DFT results

HSE gives Y substituting for La in SrLaAgSe3 (C2/m) (1 in 6) a calculated widest band gap in the vicinity of the Fermi level of 1.722 eV and a calculated HOMO-LUMO energy gap ΔE_HL of 1.722 eV. PBEsol+DMFT gives CoNiSb2Zr2 (I-42d) a calculated E_g of 0.0 eV. HSE predicts that a (100)-oriented surface of AgMoZr6 (C2/m) (9.3 Å thick) has a workfunction of 3.8 eV. r²SCAN gives Au substituting for In in Pd3In (Pm-3m) (1 in 8) a N(E) within ~0.4 eV of E_F of 0.763 states/eV per atom. HSE gives the point defect Mg_Mn (site 1 of 2) in BiInMn2O6 (R3) (1 of 8 replaced) (remark: doubtful: it includes the strain energy of another functional's geometry) a substitutional energy of -1.4 eV. GGA-PBEsol predicts that GeTi5 (Cmmm) has a cell volume per atom of 16 Å³ per atom. r²SCAN predicts that As substituting for N (site 2 of 3) in GaAl5N5P (R3) (1 in 10) has a calculated widest band gap in the vicinity of the Fermi level of 1.599 eV and a calculated HOMO-LUMO energy gap ΔE_HL of 1.599 eV. SevenNet-l3i5 (machine-learned potential) predicts that the point defect Vac_Ga[0] in GaN3Zr4 (P63/mmc) (48-atom cell, chemical potentials of the pure elements) has a formation energy of 2.0 eV. MACE-MPA-0 (machine-learned potential) predicts that Ti substituting for Nb in delta′-NbN (P63/mmc) (1 in 18) has a substitutional energy of -1.4 eV. WC gives the (11-20) surface of CsTlO2 (R-3m) (5.3 Å film) a valence band maximum below the vacuum level of 4.0 eV. HSE gives a (010)-oriented surface of cotunnite hafnium dioxide (4.9 Å thick) a surface energy σ of 0.9 J/m2. r²SCAN gives Si substituting for Sn in CdSnPSb (I212121) (1 in 8) an a-axis lattice constant of 6.140 Å, a unit cell dimension b of 6.276 Å, a cell parameter along the c axis of 12.19 Å, an average of the 4 shortest interatomic distances from the doping site of 2.445 Å and a volume change per atom of -1.947 %.